{"formula": "M-type lutetium tantalate", "sg": "C2/c, No. 15", "case": "Mn-for-Lu substitution, 1 out of 4", "xc": "r2SCAN+rVV10", "remark": "doubtful", "calculated largest spacing between adjacent energy levels near the Fermi level [eV]": 1.331}
{"formula": "aluminum telluride (Al2Te3)", "sg": "Cc, No. 9", "xc": "r2SCAN+rVV10", "calculated largest spacing between adjacent energy levels near the Fermi level [eV]": 1.782, "calculated electronic gap between occupied and empty levels [eV]": 1.782, "expt.": "Al2Te3 (phase not stated): band gap 2.5 eV"}
{"formula": "zinc-blende beryllium sulfide", "sg": "F-43m, No. 216", "case": "Br-for-S substitution, 6.25% Br-doped", "xc": "HSE06", "calculated largest spacing between adjacent energy levels near the Fermi level [eV]": 3.436, "calculated electronic gap between occupied and empty levels [eV]": 0.000, "expt.": "undoped BeS (F-43m): band gap 5.5 eV"}
{"formula": "Ba2Sc2O5", "sg": "P4/mmm, No. 123", "case": "Sr-for-Sc substitution, 1 out of 8", "xc": "GAM", "calculated largest spacing between adjacent energy levels near the Fermi level [eV]": 1.960, "calculated electronic gap between occupied and empty levels [eV]": 0.055}